Computed values

compound & space group & case & theory & remark & result \\
\hline
second transition state in the aqueous cleavage of the Si-N bond of Si(NHSiH3)2(OH)-NHSiH3 (a cluster model of silicon nitride) by two HF & - & 3 further explicit waters, etchant at 1 mol/L, its parts already together, associative path; at this point: Si-N breaks & B3LYP-D4/C-PCM & - & internuclear distance of the scissile Si–N bond to the leaving group 2.655 Å; magnitude of the imaginary wavenumber 62 1/cm \\
Li & Fm-3m & r2SCAN structure & r²SCAN + Boltzmann transport with a constant mean free path & not checked against measurements & transverse Lorentz-force magnetoresistance Δρ/ρ (mean over three axes, B × MFP = 100 T nm) 0.023 %; transverse Lorentz-force magnetoresistance Δρ/ρ (mean over three axes, B × MFP = 1000 T nm) 0.72 %; orbital contribution to the longitudinal magnetoresistance at Bλ = 100 T nm, averaged over x, y and z 0.032 %; orbital contribution to the longitudinal magnetoresistance at Bλ = 1000 T nm, averaged over x, y and z 0.89 % \\
(0001) surface of β-Si$_3$N$_4$ bearing 6.0 NH$_2$ and 6.0 NH per square nanometer & - & band of the antisymmetric deformation of CH3 bonded to Si (2 modes per cell) at the reacting site after the step N-H* + SiMe2(NMe2)2 → N-SiMe(NMe2)2* + CH4, slab model with a cell area of 1.5 nm² & DFT-PBEsol & such values missed their lab check in r2SCAN+rVV10; the product may have lower forms & harmonic band position averaged over modes with intensities as weights 1385 1/cm \\
InGaZnO$_4$ in the amorphous phase & - & In atom (neighbours O at 2.05, 2.06, 2.16 and 2.25 Å; nearest metal In at 3.15 Å; 2.19 Å from the defect) at an O vacancy (charge +1; the missing O was bonded to 2 In and 1 Zn; nearest metals In at 1.9 Å, In at 2.2 Å, Zn at 2.5 Å, Ga at 3.4 Å and Ga at 3.6 Å) & HSE06 on r²SCAN geometries & a learned potential made the glass; this form is never the stable one in HSE06 & s contribution to the local spin moment in the PAW sphere 0.037 electrons; p contribution to the atom's net spin in its projector augmented-wave (PAW) sphere 0.035 electrons; net spin of d character in the atom's projector augmented-wave sphere 0.006 electrons \\
gas-phase reaction W(iBu)F5 → WF5 + iBu & - & - & a collision-limit estimate on PBE0-D3(BJ) & not checked against measurements & upper bound on log10(k∞/s⁻¹) at 200 °C 0.1; upper bound on log10(k∞/s⁻¹) at 300 °C 3.7; upper bound on log10(k∞/s⁻¹) at 400 °C 6.3 \\
amorphous indium gallium zinc oxide with an atomic ratio of In:Ga:Zn = 2:1:1 & - & O atom (bonded to 3 In; 3.02 Å from the defect) at an O vacancy (charge 0; the missing O was bonded to 1 In, 1 Ga and 1 Zn; nearest metals Ga at 1.4 Å, In at 1.8 Å, Zn at 2.0 Å, In at 3.6 Å and In at 3.8 Å) & HSE06 on r²SCAN geometries & such values missed their lab check; a learned potential made the glass & C_Q (e²qQ/h) of ¹⁷O 5.29 MHz \\
CH$_2$NC(CH$_3$)NC(ads) → CHNC(CH$_3$)NC(ads) + H(ads) on the Ru(10$\bar{1}$5) surface & - & - & harmonic transition-state theory on optB88-vdW//rev-vdW-DF2 & the same calculation in rev-vdW-DF2 missed its lab check on barriers & log10(k$_1$/s⁻¹), forward step, T = 200 °C 7.3; log10(k$_1$/s⁻¹), forward step, T = 300 °C 8.4; log10(k$_1$/s⁻¹), forward step, T = 400 °C 9.2; log10 k$_b$ (s⁻¹ per site, unit coverages) at 300 °C 7.1 \\
bare m-HfO$_2$($\bar{1}$11) surface & - & C atom (bonded to 2 H and C, and to Hf of the surface; one of 2 alike) of intact adsorbed C2H4, adsorbed at an areal density of 0.76/nm² & r²SCAN ΔSCF on r²SCAN+rVV10 geometries & its lab check passed, but had no case like this & C 1s binding energy (referenced to the vacuum level of the adsorbate-free surface, calibrated to one measured line) 290.11 eV \\
α-quartz GeO2 & P3121 & Ta on Ge's site & hybrid DFT (HSE06) & - & Ta–O nearest-neighbour bond length for charge +1 1.83 Å; off-center displacement of Ta (charge state +1) 0.06 Å; Ta–O nearest-neighbour bond length for charge -1 1.87 Å; off-center displacement of Ta (charge state -1) 0.42 Å \\
rutile-type TiO$_2$ with 1 substitutional Ca on the Ti sublattice and 1 vacancy on the O sublattice per 12-formula-unit cell & - & lowest-energy config. found, stress = 0, SG Pm, ideal rutile axes a ≤ b & DFT (LDA) & not checked against measurements; the rutile cell is partly reconstructed; the rutile cell can't hold a distortion that may lower it; functionals disagree on whether it's polar; the cell is polar, so this may be a frozen ferroelectric's response; undoped rutile TiO2 comes out much too soft; includes local shifts around the defects & ionic polarization calculated from formal charges 16.6 μC cm⁻² \\
ScNi2Si2 & I4/mmm & - & TASK & not checked against measurements & ballistic conductance per unit area across the (001) plane 0.981 ×10¹⁵ S/m²; ballistic conductance per unit area across the (100) plane 0.725 ×10¹⁵ S/m²; ballistic conductance per unit area across the (110) plane 0.683 ×10¹⁵ S/m²; ballistic conductance per unit area across the (101) plane 0.772 ×10¹⁵ S/m²; ballistic conductance per unit area across the (111) plane 0.711 ×10¹⁵ S/m²; orientation-averaged ballistic conductance per unit area 0.818 ×10¹⁵ S/m² \\
O vacancy with added 2 H near the interface of orthorhombic Hf0.5Zr0.5O2(100) on amorphous SiO2 & - & 0.7 Å from interface 1, on the orthorhombic Hf$_{0.5}$Zr$_{0.5}$O$_2$ side & hybrid DFT (HSE06) & one site in one model; this method missed its lab check & (+2/0) charge transition level above the VBM of orthorhombic Hf$_{0.5}$Zr$_{0.5}$O$_2$ 4.32 eV \\